DFT results

* KMgScH6 (P-6m2): MACE-MPA-0 (machine-learned potential) formation energy -0.20 eV/atom
* Ba2ZrTiO6 (Amm2, orthorhombic): revPBE formation energy -3.19 eV/atom